Simulation summary

r²SCAN0 predicts that a substitutional Pb impurity at the In site (site 1 of 2) in In₂Ga₂SeTe₃ in P3m1, no. 156 (1 out of 8) (remark: doubtful) has a total spin magnetic moment of the cell of 0.500 μ_B and a maximum local spin moment of 0.071 μ_B.